Task: estimate the r2SCAN result for Cu4Ni5Co [P4/mmm, No. 123] ([100] axis strained uniaxially by -2.4%) (remark: doubtful: the average over energy may be far from the value at the Fermi level itself, and can even change the other way).
Answer: mean density of states in a window of roughly ±0.2 eV centred on E_F 0.884 states/eV per atom

Q: What does LDA give for Au2CuSn4 [C2/m]?
A: The mean density of states in a window of roughly ±0.2 eV centred on E_F is 0.345 states/eV per atom.

Q: What does PBEsol give for tetragonal dichromium boride ([001] axis strained uniaxially by -1%)?
A: The mean density of states in a window of roughly ±0.2 eV centred on E_F is 0.880 states/eV per atom, the energy difference ΔE with respect to the unstrained lattice is 1.291 meV atom⁻¹ and the σ (uniaxial, tension positive) is -4.221 GPa.

Task: estimate the r2SCAN result for Ni3Sb2 [Ibam, No. 72] (+2% equibiaxial strain in (001), other strain components zero).
Answer: mean density of states in a window of roughly ±0.2 eV centred on E_F 0.454 states/eV per atom, energy difference ΔE with respect to the unstrained lattice 9.668 meV atom⁻¹ and average in-plane normal stress (+ tensile, − compressive) 4.593 GPa

Q: What does PBEsol give for ZnAuY4 [P4/mmm, No. 123]?
A: The mean density of states in a window of roughly ±0.2 eV centred on E_F is 1.521 states/eV per atom.

Q: What does r2SCAN give for WScMg2O6 [R3, No. 146]?
A: The mean density of states in a window of roughly ±0.2 eV centred on E_F is 0.683 states/eV per atom.

Task: estimate the PBEsol result for CuSbF6 [Fm-3m].
Answer: mean density of states in a window of roughly ±0.2 eV centred on E_F 0.311 states/eV per atom, near-E_F spin polarization -60.41 % and maximum atom-resolved spin moment 0.136 μ_B

Q: What does rVV10 give for Co3Ru3NbTa [P-4m2, No. 115]?
A: The mean density of states in a window of roughly ±0.2 eV centred on E_F is 1.114 states/eV per atom.

Task: estimate the SCAN result for SnBa [P6_3/mmc, No. 194] (remark: doubtful).
Answer: mean density of states in a window of roughly ±0.2 eV centred on E_F 1.004 states/eV per atom and Fermi velocity averaged over the Fermi surface 4.336 10⁵ m/s

Q: What does vdW-DF3-opt2 give for Cu5Au2Al [I4/mmm]?
A: The mean density of states in a window of roughly ±0.2 eV centred on E_F is 0.292 states/eV per atom.

Task: estimate the PBEsol result for Nb4Ta5 [I4/mmm, No. 139] ([001] axis strained uniaxially by +1.5%).
Answer: mean density of states in a window of roughly ±0.2 eV centred on E_F 1.368 states/eV per atom, energy difference ΔE with respect to the unstrained lattice 1.817 meV atom⁻¹ and σ (uniaxial, tension positive) 2.356 GPa

Q: What does HSE06 give for PdTaTe4 [Cm, No. 8] ((100)-plane biaxial strain: +1%)?
A: The mean density of states in a window of roughly ±0.2 eV centred on E_F is 0.419 states/eV per atom.

Q: What does r2SCAN give for Al2Cu3AgIr2 [R3m, No. 160] ((0001)-plane biaxial strain: +2%)?
A: The mean density of states in a window of roughly ±0.2 eV centred on E_F is 0.397 states/eV per atom, the energy difference ΔE with respect to the unstrained lattice is 11.93 meV atom⁻¹ and the average in-plane normal stress (+ tensile, − compressive) is 7.221 GPa.

Task: estimate the HSE06 result for Ga2Ir3Ti [P4/mmm, No. 123] (under 5 GPa).
Answer: mean density of states in a window of roughly ±0.2 eV centred on E_F 0.192 states/eV per atom, G_H 115.4 GPa, E_Hill 304.2 GPa, elastic constant C13 209.9 GPa, elastic constant C33 405.0 GPa and elastic constant C44 107.3 GPa

Q: What does LDA give for Na2IrF6 (sodium hexafluoroiridate(IV)) [P-31m, No. 162] (under 10 GPa) (remark: doubtful: it relaxed to a cell whose proportions differ from the given one's by over 8%)?
A: The mean density of states in a window of roughly ±0.2 eV centred on E_F is 0.783 states/eV per atom, the near-E_F spin polarization is -84.56 % and the maximum atom-resolved spin moment is 0.572 μ_B.

Q: What does PBEsol give for Mo7Mn [P4/mmm, No. 123] ((100)-plane biaxial strain: -0.8%)?
A: The mean density of states in a window of roughly ±0.2 eV centred on E_F is 0.852 states/eV per atom, the near-E_F spin polarization is 31.31 %, the maximum atom-resolved spin moment is 1.651 μ_B, the energy difference ΔE with respect to the unstrained lattice is 2.687 meV atom⁻¹ and the average in-plane normal stress (+ tensile, − compressive) is -3.441 GPa.